{"formula": "surface step Rh(acac)3* → Rh(acac)2* + acac* on a slab of Rh(211) carrying 1.1 preadsorbed acetylacetonate per nm²", "case": "1.78 nm² cell, acac: acetylacetonate", "xc": "harmonic transition-state theory on r2SCAN+rVV10//rev-vdW-DF2", "remark": "the same calculation in rev-vdW-DF2 missed its lab check on clean surfaces' barriers; DFT didn't follow the whole path; the slab's lower magnetic state isn't used; may be too fast, as any rise to the separated fragments isn't counted", "log10 of the forward rate constant in s⁻¹ at 200 °C": -0.6, "log10 of the forward rate constant in s⁻¹ at 300 °C": 1.9, "log10 of the forward rate constant in s⁻¹ at 400 °C": 3.7}
{"formula": "reaction Al(CH3CH(CH2)CH3)(Me-amd)* → Al(CH3CH(CH2)CH3)* + Me-amd* on Al-terminated Ni2Al3(10-11)", "case": "Me-amd: N,N'-dimethylacetamidinate", "xc": "harmonic transition-state theory on rev-vdW-DF2", "remark": "this method missed its lab check on barriers; DFT didn't follow the whole path", "log10 of the forward rate constant in s⁻¹ at 200 °C": 4.9, "log10 of the forward rate constant in s⁻¹ at 300 °C": 6.5, "log10 of the forward rate constant in s⁻¹ at 400 °C": 7.7, "log10 of the reverse reaction rate per site in s⁻¹ at unit coverages and 300 °C": 5.2}
{"formula": "the reaction Al(CH3)2Cl* → Al(CH3)Cl* + CH3* on Al-terminated Al3Ti(110) precovered with 6.4 I per nm²", "case": "1.4 nm² cell", "xc": "harmonic transition-state theory on RPBE//rev-vdW-DF2", "remark": "the surface itself rearranges; the layer rearranges into a lower form than its reference; an adsorbed state may be short-lived; the layer has a lower arrangement that the search missed; the barrier may be too high, as the path starts above the reactants' lowest state; counts from the reactant's rearranged layer; the top may be too high, as its layer is in a higher form than the reactant's; DFT didn't follow the whole path; may be too fast, as any rise to the separated fragments isn't counted; the reactant is unbound in this method, so this means little", "log10 of the forward rate constant in s⁻¹ at 200 °C": -17.1, "log10 of the forward rate constant in s⁻¹ at 300 °C": -12.2, "log10 of the forward rate constant in s⁻¹ at 400 °C": -8.7}
{"formula": "breakdown of Al(C2H5)Cl already adsorbed on Al/Ru-terminated RuAl(110) into AlCl* and C2H5*", "xc": "harmonic transition-state theory on r2SCAN+rVV10//rev-vdW-DF2", "remark": "the same calculation in rev-vdW-DF2 missed its lab check on barriers; an earlier saddle may be higher; the slab's lower magnetic state isn't used", "log10 of the forward rate constant in s⁻¹ at 200 °C": 10.6, "log10 of the forward rate constant in s⁻¹ at 300 °C": 10.9, "log10 of the forward rate constant in s⁻¹ at 400 °C": 11.2, "log10 of the reverse reaction rate per site in s⁻¹ at unit coverages and 300 °C": 7.9}
{"formula": "the reaction MoH2Cp2* → MoHCp2* + H* on Mo(321) precovered with 1.8 (Cp) per nm²", "case": "1.67 nm² cell", "xc": "harmonic transition-state theory on r2SCAN+rVV10//rev-vdW-DF2", "remark": "the same calculation in rev-vdW-DF2 missed its lab check on clean surfaces' barriers; an adsorbate's ring lies on the surface, and has nearly left its metal; an adsorbed state may be short-lived; it may split as it lands; may be too fast, as any rise to the separated fragments isn't counted", "log10 of the forward rate constant in s⁻¹ at 200 °C": 13.0, "log10 of the forward rate constant in s⁻¹ at 300 °C": 13.1, "log10 of the forward rate constant in s⁻¹ at 400 °C": 13.1}
{"formula": "cyclo[C(CHO)CHCHCHCH]_ad + O_ad → cyclo[C(CO)CHCHCHCH]_ad + OH_ad on the (100) surface of Ir", "xc": "harmonic transition-state theory on rev-vdW-DF2", "remark": "this method missed its lab check on barriers", "log10(k_f/s⁻¹) at 200 °C, per site at unit coverages": 6.4, "log10(k_f/s⁻¹) at 300 °C, per site at unit coverages": 7.5, "log10(k_f/s⁻¹) at 400 °C, per site at unit coverages": 8.3, "log10 of the reverse reaction rate per site in s⁻¹ at unit coverages and 300 °C": 5.3}
{"formula": "the reaction Sc(N(CH3)2)3* → Sc(CH3NCH2)(N(CH3)2)2* + H* on Al/Sc-terminated Al3Sc(111) precovered with 3.4 CH3CH(CH2)CH3 per nm²", "case": "2.03 nm² cell", "xc": "harmonic transition-state theory on r2SCAN+rVV10//rev-vdW-DF2", "remark": "the same calculation in rev-vdW-DF2 missed its lab check on clean surfaces' barriers; may be too fast, as any rise to the separated fragments isn't counted", "log10 of the forward rate constant in s⁻¹ at 200 °C": -2.6, "log10 of the forward rate constant in s⁻¹ at 300 °C": -0.5, "log10 of the forward rate constant in s⁻¹ at 400 °C": 1.0, "decadic logarithm of the reactive sticking coefficient at 300 °C in the absence of blocking by the layer": -10.9}
{"formula": "Ru(CH2CHCHCH2)(CO)3(a) → Ru(CH2CHCHCH2)(CO)2(a) + CO(a) on oxygen-precovered ruthenium (0001) at 10.1 O nm⁻²", "case": "surface cell area 1.59 nm²", "xc": "harmonic transition-state theory on r2SCAN+rVV10//rev-vdW-DF2", "remark": "the same calculation in rev-vdW-DF2 missed its lab check on clean surfaces' barriers; a ligand is bound by another atom than usual; the barrier may be too high, as the path starts above the reactants' lowest state; the saddle has no imaginary mode on a rigid slab; may be too fast, as any rise to the separated fragments isn't counted", "log10 of the forward rate constant in s⁻¹ at 200 °C": 8.2, "log10 of the forward rate constant in s⁻¹ at 300 °C": 9.1, "log10 of the forward rate constant in s⁻¹ at 400 °C": 9.7}
{"formula": "the reaction SiH3N(CH3)2* → N(CH3)2* + SiH3* on Si-terminated C54-TiSi2(111) precovered with 5.9 I per nm²", "case": "1.36 nm² cell", "xc": "harmonic transition-state theory on rev-vdW-DF2", "remark": "this method missed its lab check on clean surfaces' barriers; an adsorbed state may be short-lived; the layer has a lower arrangement that the search missed; the surface itself rearranges; may be too fast, as any rise to the separated fragments isn't counted", "log10 of the forward rate constant in s⁻¹ at 200 °C": 4.1, "log10 of the forward rate constant in s⁻¹ at 300 °C": 5.0, "log10 of the forward rate constant in s⁻¹ at 400 °C": 5.7}
{"formula": "reaction HfCpCl3* + SiH3* → HfCpCl2* + SiH3Cl* on Si-terminated HfSi(210) (axes b < c < a)", "xc": "harmonic transition-state theory on rev-vdW-DF2", "remark": "this method missed its lab check on barriers", "log10(k_f/s⁻¹) at 200 °C, per site at unit coverages": 4.8, "log10(k_f/s⁻¹) at 300 °C, per site at unit coverages": 6.2, "log10(k_f/s⁻¹) at 400 °C, per site at unit coverages": 7.2, "log10 of the reverse reaction rate per site in s⁻¹ at unit coverages and 300 °C": 6.7}
{"formula": "cleavage of hydrogen from surface-bound CH3CH2CH2, with CH3CHCH2 and H both staying adsorbed, on NiAl(100) terminated by aluminum", "xc": "harmonic transition-state theory on r2SCAN+rVV10//rev-vdW-DF2", "remark": "the same calculation in rev-vdW-DF2 missed its lab check on barriers; the barrier may be too low, as DFT didn't follow the whole path", "log10 of the forward rate constant in s⁻¹ at 200 °C": 4.0, "log10 of the forward rate constant in s⁻¹ at 300 °C": 5.5, "log10 of the forward rate constant in s⁻¹ at 400 °C": 6.7, "log10 of the reverse reaction rate per site in s⁻¹ at unit coverages and 300 °C": 1.8}
{"formula": "AlHI2* → AlI2* + H* on η2-CuAl(001) (Al/Cu-terminated, axis convention b < c < a)", "xc": "harmonic transition-state theory on r2SCAN+rVV10//rev-vdW-DF2", "remark": "the same calculation in rev-vdW-DF2 missed its lab check on barriers", "log10 of the forward rate constant in s⁻¹ at 200 °C": 7.5, "log10 of the forward rate constant in s⁻¹ at 300 °C": 8.5, "log10 of the forward rate constant in s⁻¹ at 400 °C": 9.3, "log10 of the reverse reaction rate per site in s⁻¹ at unit coverages and 300 °C": 9.9, "log10 of the reactive sticking coefficient at 300 °C": 0.0}